DFT results

crystal & symmetry & case & functional & remark & result & experiment \\
\hline
In$_2$MgN$_4$Sn & I-42m & on the lattice of MgIn2GeN4 & PBEsol & - & incompressibility 185 GPa & - \\
FeHf$_2$Mo$_3$ & R-3m & on the lattice of Hf2Mn3Fe & PBEsol+DMFT & - & long-time d-shell moment in the paramagnet (maximum over sites) 0.341 μB; largest instantaneous d-electron local moment 1.770 μB; quasiparticle mass enhancement factor m*/m$_b$ 1.203 & - \\
BiO$_6$Sr$_3$ & R-3 & +1% uniaxial strain along [0001], other dimensions held & r2SCAN & doubtful: the average over energy may be far from the value at the Fermi level itself, and can even change the other way & mean density of states in a window of roughly ±0.2 eV centred on E$_F$ 1.183 states/eV per atom & - \\
HfLu$_2$O$_6$Sr & R-3 & +2% biaxial strain in the (0001) plane, other dimensions held & HSE06 & - & CBM effective mass 0.43 m0 & - \\
Sn$_5$Te$_7$ & P-3m1 & - & LDA & doubtful: it includes the strain energy of another functional's geometry & E$_f$ -0.19 eV/atom & - \\
PdSiZr & Pnma & at 6 GPa & HISS & - & calculated energy gap 0.00 eV & - \\
BaZrO3 & I4/mcm & +4.5% shear strain between [110] and [001] & HSE06+BSE & - & RI at 589 nm (incl. excitons) 2.242 & - \\
FePd$_{14}$Pt & Amm2 & - & PET-OMat-S (machine-learned potential) & without LO-TO splitting & highest-frequency Γ mode without LO–TO splitting 219 cm⁻¹ & - \\
B2 ZnY & Pm-3m & - & PBEsol & - & unit-cell parameter a 3.519 Å; D$_{calc}$ 5.881 g/cm3; mean nearest-neighbour (NN) spacing 3.047 Å & a = 3.577 Å (CsCl type, 298 K) \\
Al$_3$IrTa$_2$ & P6$_3$/mmc & at 16 GPa & r2SCAN & - & mean density of states in a window of roughly ±0.4 eV centred on E$_F$ 0.458 states/eV per atom & - \\
BaCuTe$_2$ & P4/nmm & -0.5% biaxial strain in the (001) plane & PET-MAD-S 1.6 (machine-learned potential) & - & V/N 30.6 A^3/atom & - \\
MoS$_4$Se$_2$V$_2$ & P-6m2 & - & r2SCAN+rVV10 & - & magnetic moment per atom 0.22 μ_B/atom & - \\
LaO$_4$W & Cmmm & - & HSE06 & - & V/N 14.3 A^3/atom & - \\
C10H16N2O8Pd & P1 & at 1.5 GPa & r2SCANh & - & calculated direct band gap 3.843 eV & - \\
Ca3Al2P4 & C2/c & - & PET-OMat-S (machine-learned potential) & - & incompressibility 57 GPa & - \\
Cd$_3$MgS$_3$Te & P3m1 & - & r2SCAN & - & CBM effective mass 0.16 m0 & - \\